2H-MoS2, negative charge carriers (e⁻) by r2SCAN with spin–orbit coupling (remark: The undoped crystal's own electrons and holes change the coefficient by 10 μV/K or more up to 10¹⁸ per cm³ at 900 K, and the second set's often at heavier doping and lower temperature too. Those values hang on the gap, and on giving electrons and holes the same relaxation time. r2SCAN usually makes a gap too narrow. HSE06 gives these bands a gap of 1.42 eV) => absolute Seebeck coefficient S(T = 600 K) at doping level N = 1e+18 cm⁻³ -724 μV/K, absolute Seebeck coefficient S(T = 600 K) at doping level N = 1e+19 cm⁻³ -526 μV/K, absolute Seebeck coefficient S(T = 600 K) at doping level N = 1e+20 cm⁻³ -329 μV/K, absolute Seebeck coefficient S(T = 600 K) at doping level N = 1e+21 cm⁻³ -147 μV/K
parakeldyshite (Na2ZrSi2O7) [P-1], electrons by HSE06 with spin–orbit coupling => absolute Seebeck coefficient S(T = 600 K) at doping level N = 1e+18 cm⁻³ -531 μV/K, absolute Seebeck coefficient S(T = 600 K) at doping level N = 1e+19 cm⁻³ -335 μV/K, absolute Seebeck coefficient S(T = 600 K) at doping level N = 1e+20 cm⁻³ -156 μV/K, absolute Seebeck coefficient S(T = 600 K) at doping level N = 1e+21 cm⁻³ -41 μV/K